DFT results

hybrid DFT (HSE06) gives Zn<sub>2</sub>CaGeSi (space group I-4m2, tetragonal) a lowest optical phonon at the zone centre (negative if imaginary) of -73.05 cm⁻¹. GFN1-xTB (tight binding) gives AlGa<sub>2</sub>PAs<sub>2</sub> (space group P3m1, trigonal) an elastic constant C44 of 28.59 GPa, a Poisson's ratio (Hill average) of 0.275, a Vickers hardness (empirical estimate) of 4.740 GPa, a longitudinal speed of sound in a polycrystal of 4.901 km/s, a transverse speed of sound in a polycrystal of 2.730 km/s and an elastic Debye temperature of 319.1 K.